{"compound": "rhombohedral RbDyO₂(10-14)/rhombohedral Al₂O₃(11-23) stack", "method": "r2SCAN+rVV10 with HSE06 band edges", "remark": "4f levels left out", "VBO (RbDyO₂ − Al₂O₃) [eV]": 0.563, "CBO (RbDyO₂ − Al₂O₃) [eV]": -2.60}